How well do first-principles methods describe elpasolite Cs2NaScBr6?

Lattice constant a. Experiment gives 11.07 Å (elpasolite (cubic K2NaAlF6 type), powder X-ray diffraction). Calculations give 11.1 Å with r²SCAN and 11.19 Å with HSE.